rev-vdW-DF2 gives monoclinic MoSn3S6Se2 (space group Pm, #6) a mean distance from the Mo site to its 6 nearest neighbours of 2.488 Å.
r²SCAN+rVV10 gives MoPt4Se10 (space group C2/m) a mean distance from the Mo site to its 6 nearest neighbours of 2.589 Å.
r2SCAN gives monoclinic Mo2P3 (space group C2/m, #12) a mean distance from the Mo site to its 6 nearest neighbours of 2.458 Å.
r²SCAN+rVV10 predicts that monoclinic Mo2ZrSnS8 (space group P2/m, #10) has a mean distance from the Mo site to its 6 nearest neighbours of 2.457 Å.
r²SCAN+rVV10 predicts that monoclinic Hf2MoSe6 (space group C2/m, #12) has a mean distance from the Mo site to its 6 nearest neighbours of 2.607 Å.
r²SCAN+rVV10 gives monoclinic Hf2MoSnTe6S2 (space group P2/m, #10) a mean distance from the Mo site to its 6 nearest neighbours of 2.629 Å.